Experimentally, InCuSe2 (chalcopyrite, I-42d) has an electron affinity of 4.58 eV (300 K). According to WC, a (110) slab of chalcopyrite InCuSe2 in I-42d, #122 (4.1 Å film) has an E_vac − E_CBM of 3.78 eV. According to MACE-MPA-0+D3(BJ) (machine-learned potential), a sheet of BiSbSe2Te in R3m (1 layer) has a ΔH_f of -0.22 eV per atom. According to r2SCAN+D3(BJ), GaSe in C2/m, #12 has an average interlayer distance d of 5.274 Å. At the PBEsol level, PtZrGe2 in Pmn21, #31 shows a mean density of states in a window of roughly ±0.2 eV centred on E_F of 0.393 states/eV per atom. At the SevenNet-0 (machine-learned potential) level, AlGaLu2O6 in C2/m, #12 shows a Voigt–Reuss–Hill shear modulus of 82.80 GPa, an isotropic Young's modulus in the Voigt–Reuss–Hill (VRH) scheme of 212.9 GPa, a maximum zone-centre phonon frequency ω_max of the modelled cell of 745.2 cm^-1, a Poisson's ratio (Hill) of 0.285, a speed of sound (longitudinal, polycrystalline) of 5.854 km/s and a transverse sound velocity v_t of the polycrystalline aggregate of 3.208 km/s. According to rev-vdW-DF2, neutral interstitial As in CuZrSiAs in P4/nmm, #129 (32-atom cell) has a mean density of states in a window of roughly ±0.4 eV centred on E_F of 0.321 states/eV per atom. According to PBE, a (010) slab of NbTa2C3 in Immm, #71 (4.4 Å film) has a work function φ of 3.46 eV. According to WC, a neutral H interstitial defect in ordered Ge1.5Si1.5N4 in P-6, #174 (28-atom cell, from the pure elements) (remark: doubtful: it includes the strain energy of another functional's geometry) has a defect formation enthalpy ΔH_f of 2.45 eV. At the SCAN level, a Nb substitutional on Hf in WHfCN in P3m1, #156 (1 in 9) (remark: doubtful: it includes the strain energy of another functional's geometry) shows a ΔE_sub of 0.31 eV. According to PBE, HfTiN2 in P4/nmm has a bulk modulus B_0 of 257 GPa. According to PBE, TaNb3N4 in P-6m2 (remark: doubtful: it includes the strain energy of another functional's geometry) has a ΔH_f of -1.30 eV per atom. According to PBEsol, a sheet of PtSSe in P3m1 (1 layer) has a calculated direct gap E_g,dir of 1.609 eV. According to PBEsol, a (100) slab of Al3CoRu2 in Cmmm, #65 (6.2 Å film) has a surface energy σ of 2.54 J/m^2. According to LDA, a B substitutional on Si (3-fold site) in Si2CGe in R3m, #160 (1 in 14) has a mean density of states in a window of roughly ±0.4 eV centred on E_F of 0.205 states/eV per atom. At the PBE+D3(BJ) level, a Br substitutional on Te in Ga4TeSeS2 in P3m1, #156 (1 in 4) shows a unit-cell edge length a of 3.770 Å, a c lattice constant of 15.76 Å, an average nearest-neighbor distance at the 3-coordinate dopant site of 2.624 Å and a volume change per atom of -0.518 %. Experimentally, ZrO2 (phase not stated) has an electron affinity of 2.07 eV. According to revTPSS, a (100) slab of t-ZrO2 (16.3 Å film) has an E_vac − E_CBM of 2.10 eV. According to PBEsol, Zn4Se2TeS in I-42m, #121 has a calculated bandgap energy of 1.29 eV. At the LDA level, the (001) surface of HfTa2Si6 in C222 (19.9 Å film) shows a work function φ of 4.41 eV. At the r2SCAN+D3(BJ) level, TaHf4S6Te4 in P-3m1, #164 shows a unit-cell edge length a of 3.700 Å and a c lattice constant of 31.46 Å. According to LDA, SnNbS2Se2 in P3m1, #156 has a mean density of states in a window of roughly ±0.4 eV centred on E_F of 0.356 states/eV per atom. At the MACE-MPA-0 (machine-learned potential) level, AuAg3 in C2/m shows an average volume per atom of 18.0 Å³ per atom. Experimentally, Ga2O3 (C2/m) has a formation enthalpy of -1079 kJ/mol. According to PBE+D3, α-Ga2O3 in R-3c (remark: doubtful: it includes the strain energy of another functional's geometry) has a ΔH_f of -1.89 eV per atom. According to PBE, Mn4Sb3As in P-6m2 has a calculated bandgap energy of 0.00 eV. According to PBE, a W substitutional on Nb in NbTaLi2O6 in R3, #146 (1 in 4) (remark: doubtful: it includes the strain energy of another functional's geometry) has a ΔE_sub of 3.07 eV. According to LDA, a Sn substitutional on B in a sheet of BN (1 in 16) has a total spin magnetic moment of the cell of 1 μ_B and a highest spin moment of any atom of 0.536 μ_B. At the LDA level, Ir2CoPdSi8 in Cmmm, #65 shows a mean Ir–neighbor distance (8 nearest neighbors) of 2.440 Å. At the AM05 level, a Pb substitutional on Sn in ordered Sn0.5Si0.5C in I-42d, #122 (1 in 8) (remark: doubtful: it includes the strain energy of another functional's geometry) shows a ΔE_sub of 1.46 eV. At the rev-vdW-DF2 level, a sheet of TiMoTe4 in C2/m (2 layers) shows a cleavage energy E_cl of 0.41 J/m^2. According to r2SCAN, a (001) slab of ferruccite (NaBF4) in Cmcm, #63 (6.9 Å film) has a mean distance to the closest neighbouring atom of 1.545 Å, a separation of the film's two opposite outermost atomic planes of 5.625 Å and a minimum distance between any two atoms of 1.389 Å. At the PBE level, PtCo2MnFe4 in P4/mmm, #123 shows a mean density of states in a window of roughly ±0.4 eV centred on E_F of 0.955 states/eV per atom, a spin polarisation in the vicinity of the Fermi level of -24.36 %, a highest spin moment of any atom of 2.763 μ_B and an enthalpy of mixing ΔH_mix from the P4/mmm end members Fe4Co3Pt and Fe4Mn3Pt of 4.098 meV atom⁻¹. According to r2SCAN, a (010) slab of Mo3Nb2 in C2/m, #12 (13.5 Å film) has a mean distance to the closest neighbouring atom of 2.702 Å, a separation of the film's two opposite outermost atomic planes of 11.32 Å and a minimum distance between any two atoms of 2.637 Å. At the PET-OMat-S (machine-learned potential) level, neutral interstitial S in SnTiS2Te2 in P3m1, #156 (24-atom cell, from the pure elements) (remark: doubtful: it includes the strain energy of another functional's geometry) shows a defect formation enthalpy ΔH_f of -0.05 eV.